DFT results

[r²SCAN+U] Ce2ICl5 (space group Pm): dNN(Ce–Cl) = 2.89 Å, dNN(Ce–I) = 3.26 Å
[r²SCAN+U] Tl3Co2PaO6 (space group C2/m): dNN(Co–O) = 2.18 Å, dNN(Pa–O) = 2.19 Å, dNN(Tl–O) = 2.82 Å
[r2SCAN] Nd2Ni2Al (space group Immm): dNN(Ni–Al) = 2.55 Å, dNN(Nd–Ni) = 2.94 Å
[r2SCAN] Zr3IrAl3 (space group Cmcm): dNN(Ir–Al) = 2.46 Å, nearest-neighbour spacing d(Al–Al) = 2.56 Å, dNN(Zr–Al) = 2.84 Å
[r2SCAN] Fe8Co (space group I4/mmm): dNN(Fe–Co) = 2.45 Å, nearest-neighbour spacing d(Fe–Fe) = 2.46 Å
[r²SCAN+rVV10] HgIn4I2Cl2 (space group C2/m): dNN(In–Cl) = 2.83 Å, dNN(Hg–In) = 3.09 Å, dNN(In–I) = 3.21 Å
[r2SCAN] CdNbO3F (space group P2_1/m): dNN(Nb–O) = 1.76 Å, dNN(Nb–F) = 2.13 Å, dNN(Cd–O) = 2.15 Å
[r2SCAN] Ti2Cu2Al (space group P42/mnm): nearest-neighbour spacing d(Cu–Cu) = 2.44 Å, dNN(Ti–Cu) = 2.51 Å, dNN(Cu–Al) = 2.67 Å
[r2SCAN] Sr2Ni2Rh (space group Immm): nearest-neighbour spacing d(Ni–Ni) = 2.43 Å, dNN(Ni–Rh) = 2.50 Å, dNN(Sr–Rh) = 3.10 Å
[r2SCAN] MgIrCuIn (space group F-43m): dNN(Ir–In) = 2.74 Å, dNN(Mg–Cu) = 2.74 Å, dNN(Mg–Ir) = 2.74 Å
[r²SCAN+rVV10] BaSrSeF2 (space group P4mm): dNN(Sr–F) = 2.37 Å, dNN(Ba–F) = 2.84 Å, dNN(Sr–Se) = 2.97 Å
[r2SCAN] Co2PtAl3 (space group P4/mmm): dNN(Co–Al) = 2.46 Å, dNN(Pt–Al) = 2.64 Å
[r2SCAN] ZrTiInAl (space group P4mm): dNN(Ti–Al) = 2.81 Å, dNN(Zr–Al) = 2.96 Å, nearest-neighbour spacing d(In–In) = 2.99 Å
[r2SCAN] Ca2MgCu3Sn4 (space group P-4m2): dNN(Cu–Sn) = 2.54 Å, dNN(Mg–Sn) = 2.77 Å, dNN(Ca–Cu) = 3.32 Å
[r2SCAN] MgSiTeO6 (space group P-31c): dNN(Si–O) = 1.79 Å, dNN(Te–O) = 1.92 Å, dNN(Mg–O) = 2.15 Å
[r2SCAN] La8AgZn2 (space group C2/m): dNN(La–Zn) = 3.02 Å, dNN(La–Ag) = 3.18 Å
[r²SCAN+rVV10] Ga2Se3 (space group P6122): dNN(Ga–Se) = 2.34 Å
[r2SCAN] Cr3GaC2 (space group P63/mmc): dNN(Cr–C) = 1.97 Å, dNN(Cr–Ga) = 2.71 Å
[r²SCAN+rVV10] HgPuCl6 (space group C2/m): dNN(Pu–Cl) = 2.56 Å, dNN(Hg–Cl) = 2.62 Å
[r²SCAN+U] Sr3CaFe4O12 (space group Amm2): dNN(Fe–O) = 1.91 Å, dNN(Ca–O) = 2.51 Å, dNN(Sr–O) = 2.60 Å
[r2SCAN] CaIrPd (space group Imma): nearest-neighbour spacing d(Ir–Ir) = 2.57 Å, dNN(Ir–Pd) = 2.71 Å, dNN(Ca–Pd) = 3.05 Å
[r²SCAN+rVV10] MgPaBr6 (space group C2/m): dNN(Mg–Br) = 2.66 Å, dNN(Pa–Br) = 2.77 Å
[r2SCAN] La3Ni2PdSn3 (space group P-62m): dNN(Pd–Sn) = 2.84 Å, dNN(Ni–Sn) = 2.85 Å, dNN(La–Ni) = 3.08 Å
[r²SCAN+rVV10] Ag2GeBr4 (space group Fdd2): dNN(Ge–Br) = 2.63 Å, dNN(Ag–Br) = 2.80 Å
[r2SCAN] AcP5 (space group P21/m): nearest-neighbour spacing d(P–P) = 2.16 Å, dNN(Ac–P) = 3.16 Å
[r2SCAN] FrClF4 (space group C2/c): dNN(Cl–F) = 1.81 Å, dNN(Fr–F) = 3.19 Å
[r2SCAN] MgAu2Al3 (space group Pmc21): dNN(Au–Al) = 2.53 Å, dNN(Mg–Au) = 2.81 Å
[r2SCAN] Fe4RuIr3 (space group I4/mmm): dNN(Fe–Ir) = 2.57 Å, dNN(Fe–Ru) = 2.57 Å
[r²SCAN+rVV10] Y6CTe2 (space group P2_1/c): dNN(Y–C) = 2.47 Å, dNN(Y–Te) = 3.04 Å
[r²SCAN+rVV10] K4CeY3S8 (space group R-3m): dNN(Y–S) = 2.76 Å, dNN(Ce–S) = 2.84 Å, dNN(K–S) = 3.13 Å
[r2SCAN] MnNp3S6 (space group Cmc2_1): dNN(Mn–S) = 2.39 Å, dNN(Np–S) = 2.74 Å
[r²SCAN+rVV10] Cs2RbPb2Cl7 (space group I4/mmm): dNN(Pb–Cl) = 2.81 Å, dNN(Cs–Cl) = 3.36 Å, dNN(Rb–Cl) = 3.82 Å